one-shot HSE06 on r2SCAN+rVV10 orbitals and geometries run on substrate-free Hf0.5Zr0.5O2 film 6 cation layers thick, cut parallel to the (-111) plane of the monoclinic P21/c crystal, Hf and Zr in alternate planes, with 2 H2O taken up on each face, doped with 1 La for Hf and 1 interstitial H per 44 Å² cell, dopants in the outermost cation layer at the face with the higher vacuum level before doping (remark: the same calculation in r2SCAN+rVV10 missed its lab check) finished: dopant segregation energy (mid-film reference, negative when segregation is favored) = -1.578 eV per La